NiAg intermetallic (space group P-6m2, #187), (11-20) facet, 6.7 Å slab | PBEsol | work function: 4.5 eV
ReMo3S6Se2 (space group Cm, #8), neutral molybdenum interstitial, 24 atoms per supercell | PBE (remark: doubtful: the cells may differ in a second way, such as a distortion that only some of them made, so their differences needn't come from the stated change) | DOS within ~0.4 eV of EF: 0.350 states/eV per atom
AlGaPSb, thin film exposing the (11-20) face, around 8 Å in thickness, indices relative to the ordered structure's axes | HSE06@PBE | CBM depth below vacuum: 3.6 eV
ScGe2NbO8 (space group I-4m2) | mBJ (remark: doubtful) | conduction-band effective mass: 3.14 m_0
GdFe2Sb2 (gadolinium iron antimonide) (space group I4/mmm, #139), (101) facet, 3.8 Å slab | PBE (remark: doubtful) | DOS within ~0.2 eV of EF: 1.052 states/eV per atom | spin polarisation in the vicinity of the Fermi level: -26.65 %
PbSnO2 (lead tin oxide) (space group P4/nmm, #129), isolated sheet, 3L | rev-vdW-DF2 (remark: doubtful) | CBM depth below vacuum: 2.6 eV
GeSi5N8 (space group Pm), C substituting for N (site 7 of 8), 1 in 16 | PBEsol | substitutional energy: 3.7 eV
LaCu2Ge2 (space group I4/mmm), (100) surface, 6.4 Å film | PBE | work function: 3.9 eV
molybdenum mononitride (MoN) (space group P63/mmc, #194), oxygen substituting for nitrogen, 1 in every 16 substituted | PBEsol | DOS within ~0.4 eV of EF: 0.444 states/eV per atom
scacchite (manganese(II) chloride), isolated sheet, 2L | LDA (VWN)+U (remark: not the ground state) | net spin moment: 1.7 μB/atom
t-zirconia, neutral lithium interstitial, supercell of 48 atoms, under zirconium-rich conditions | PBEsol | formation energy E_f: 1.5 eV
chalcopyrite zinc germanium phosphide (110) (space group I-42d, #122), 7.8 Å slab | HSE06 | ionization energy: 5.8 eV